Calculated properties

Ba5Cd (C2/m) by r2SCAN => volume 56.1 A^3/atom
Mn5Ir (Amm2) by PBEsol => volume 11.0 A^3/atom
TiPt3Li2 (Cmmm) by BEEF-vdW => volume 14.3 A^3/atom
ordered AgBr0.5I0.5 (P4/mmm) by r2SCAN => volume 26.5 A^3/atom